DFT results

r²SCAN gives ordered ZrS1.75Te0.25 (R3m) (in the Sn4S7Te lattice) a computed smallest direct gap of 0.402 eV.
r²SCAN gives TiVAlN (P-6m2) (on the lattice of TiTaAlN) a resistivity at 300 K of 68.2 μΩ cm.
PET-OMat-S (machine-learned potential) gives CaCuB (P-6m2) a shear modulus (Hill average) of 28.01 GPa, a Young's modulus (Hill average) of 74.91 GPa, an elastic constant C11 of 120.4 GPa, an elastic constant C12 of 86.55 GPa, an elastic constant C13 of 43.19 GPa and an elastic constant C33 of 113.5 GPa.
GGA-PBEsol gives CdHgZnSe3 (Cm) a formation energy of -0.46 eV/atom.
HSE06 gives BaInGaTe4 (P-42m) a computed band gap of 1.43 eV.
GGA-PBEsol gives CdHfN2 (R-3m) (under biaxial strain of -0.8% in the (0001) plane) an energy relative to the unstrained cell of 2.199 meV/atom and a mean in-plane stress, positive in tension of -3.565 GPa.
BEEF-vdW predicts that LaPd2Pt2Ag (Imm2) has a density of states within about 0.4 eV of the Fermi level of 0.673 states/eV per atom.
r²SCAN gives Cd4Te3Se (Amm2) (remark: doubtful) a mean electronic relative permittivity of 6.825 and a long-wavelength refractive index (mean over directions) of 2.612.
HSE12 gives Mg2ScPt3 (P4/mmm) a volume of 16.3 Å³/atom.
r²SCAN gives Sr2TiAlO6 (Fm-3m) a Poisson's ratio (Hill average) of 0.244, a longitudinal speed of sound in a polycrystal of 8.043 km/s, a transverse speed of sound in a polycrystal of 4.677 km/s and an elastic Debye temperature of 685.3 K.
TASK predicts that SrAl2C2 (P-3m1) has a hole mass (harmonic mean over directions) of 0.475 m_e.
PET-OMAD-S (machine-learned potential) predicts that AlInSi2O7 (C2) has a volume of 10.7 Å³/atom.
LDA gives AgCuGa2 (I-4m2) a formation energy of 0.02 eV/atom.
Experiment gives unstrained CuTlTe2 (phase not stated) a band gap of 0.9 eV. GGA-PBEsol predicts that CuTlTe2 (I-42d) (under biaxial strain of -0.5% in the (001) plane) has a computed band gap of 0.00 eV.
r2SCAN+SOC predicts that Rb2SnF2Cl4 (C2/m) has a volume of 26.8 Å³/atom.
GGA-PBEsol predicts that Sr3ZnIn2 (P4/mmm) (on the lattice of Sr3MgIn2) has a density of states within about 0.2 eV of the Fermi level of 0.663 states/eV per atom, a Drude plasma energy (mean over directions) of 4.657 eV, a Drude plasma energy (in the basal plane) of 4.711 eV, a Drude plasma energy (along c) of 4.549 eV, a resistivity times mean free path, ρλ (mean over directions) of 15.42 10⁻¹⁶ Ω m² and a resistivity times mean free path, ρλ (in the basal plane) of 14.98 10⁻¹⁶ Ω m².
r²SCAN gives MgLaCu2Zn2 (P-3m1) (in the MgLaAu2Zn2 lattice) a mean distance to the nearest neighbour of 2.775 Å and a mean distance from the Cu site to its 10 nearest neighbours of 2.937 Å.
HSE06 gives ScTiCu (P4/nmm) a formation energy of -0.09 eV/atom.
SevenNet-l3i5 (machine-learned potential) gives CaLuSe2 (R-3m) a lowest optical phonon at the zone centre (negative if imaginary) of 107.1 cm⁻¹.
HSE06 gives In4P2AsSb (I-4) a computed smallest direct gap of 0.685 eV.
vdW-DF-cx predicts that VAl (Cmmm) has a density of states within about 0.2 eV of the Fermi level of 0.618 states/eV per atom and a mean Fermi velocity of 3.727 10⁵ m/s.
PBEsol+D3 gives K2Mg2AsSb (P4mm) a volume of 28.0 Å³/atom.
r²SCAN gives Ru5Ni (P-6m2) (at 5 GPa) a density of states within about 0.2 eV of the Fermi level of 0.901 states/eV per atom.
GGA-PBEsol gives Ga5NP4 (Imm2) a shear modulus (Hill average) of 57.34 GPa, a Young's modulus (Hill average) of 143.1 GPa, a Poisson's ratio (Hill average) of 0.248, a Vickers hardness (empirical estimate) of 8.658 GPa and a longitudinal speed of sound in a polycrystal of 6.186 km/s.